First-principles data

We ran r²SCAN on the (1 1 0) facet of tetragonal NaBH4 [P42/nmc, tetragonal] (9.0 Å thick film) and found that its E_surf is 0.13 J m-2.
We ran PET-OMat-S (machine-learned potential) on the (100) surface of AlB2N2P [I-4m2] (5.9 Å film) (remark: doubtful: the cells may differ in a second way, such as a distortion that only some of them made, so their differences needn't come from the stated change) and found that its E_surf is 0.84 J m-2.
When the (101) surface of TaNbC2 [I41/amd] (8.0 Å film) is calculated with PBEsol, the E_surf is 2.64 J m-2.
We ran PBEsol on the (1 0 0) facet of CaCs2Cl2I2 [I4/mmm, tetragonal] (5.4 Å thick film) and found that its E_surf is 0.17 J m-2.
We ran PBEsol on the (0 0 1) facet of HgTl2Br4 [C2/m, monoclinic] (7.7 Å thick film) and found that its E_surf is 0.06 J m-2.
We ran HISS on the (1 1 0) facet of SnPb3Se4 [P4/mmm, tetragonal] (9.1 Å thick film) (remark: doubtful: it includes the strain energy of another functional's geometry) and found that its E_surf is 0.25 J m-2.
When the (0 0 1) facet of ZnPdYb [Pnma, orthorhombic] (7.8 Å thick film) is calculated with PBEsol, the E_surf is 1.30 J m-2.
When the (110) surface of RhPt [P4/nmm] (7.7 Å film) is calculated with r2SCAN+SOC (remark: doubtful: it includes the strain energy of another functional's geometry), the E_surf is 2.36 J m-2.
We ran HSE06 on the (10-11) facet of Ni3Pt3Ir [R-3, rhombohedral] (11.0 Å thick film) (remark: doubtful: it includes the strain energy of another functional's geometry) and found that its E_surf is 2.14 J m-2.
When the (010) surface of CaSn2Se3 [C2/m] (6.3 Å film) is calculated with HSE06 (remark: doubtful: it includes the strain energy of another functional's geometry), the E_surf is 0.55 J m-2.
When the (1 1 0) facet of Mo3WNb [I4mm, tetragonal] (6.7 Å thick film) is calculated with r2SCAN+SOC (remark: doubtful: it includes the strain energy of another functional's geometry), the E_surf is 3.13 J m-2.
We ran HSE06 on the (1 0 0) facet of Al4CoSc2Ge2 [I4/mmm, tetragonal] (4.0 Å thick film) (remark: doubtful: it includes the strain energy of another functional's geometry) and found that its E_surf is 1.57 J m-2.
When the (100) surface of WMo3C4 [Pmn21] (7.2 Å film) is calculated with PBEsol, the E_surf is 3.84 J m-2.
We ran r²SCAN on the (1 1 0) facet of FeN4 [P-1, triclinic] (7.1 Å thick film) and found that its E_surf is 1.71 J m-2.
We ran PBEsol on the (0 1 0) facet of PtNa2S2 [Immm, orthorhombic] (13.2 Å thick film) and found that its E_surf is 0.39 J m-2.
When the (0001) surface of Ag3Zn3In [P63/m] (7.0 Å film) is calculated with HSE06 (remark: doubtful: it includes the strain energy of another functional's geometry), the E_surf is 0.69 J m-2.